## BaPt2Ga2 in P21/c, (100) surface, ending in Ga over Pt and Ba
DFT (r2SCAN) results
outward displacement of the outermost Ga atoms relative to the slab centre: 0.14 Å

## TaTiFeO6 (110) in P4_2nm, terminated by 3 O, with Fe2Ti2Ta2O6 beneath
r2SCAN+U results
outward displacement of the outermost O atoms relative to the slab centre: 0.02 Å

## ZrNi2Sb (10-10) in P6_3/mmc, terminated by a half layer of Sb, with Ni2Zr beneath
DFT (r2SCAN) results
outward displacement of the outermost Sb atoms relative to the slab centre: -0.04 Å

## In2Ba3O5F2 (100) in I4/mmm, In2Ba3O5F2-terminated, with In2Ba3O5F2 beneath
DFT (r2SCAN) results
outward displacement of the outermost F atoms relative to the slab centre: -0.57 Å
outward displacement of the outermost In atoms relative to the slab centre: -0.05 Å

## Rb3TaO8 (001) in I-42m, terminated by a half layer of Rb, with 2 O beneath
DFT (r2SCAN) results
outward displacement of the outermost Rb atoms relative to the slab centre: -0.43 Å

## pyrite-type MgTe2 in Pa-3, (100) surface, ending in Te over Mg
r2SCAN+rVV10 results
outward displacement of the outermost Te atoms relative to the slab centre: 0.12 Å

## Tl in P63/mmc, (0001) surface, ending in Tl over Tl
DFT (r2SCAN) results
outward displacement of the outermost Tl atoms relative to the slab centre: -0.06 Å

## WMoO4 in P-1, (01-1) surface, ending in 2 O over WMo
DFT (r2SCAN) results
outward displacement of the outermost O atoms relative to the slab centre: -0.07 Å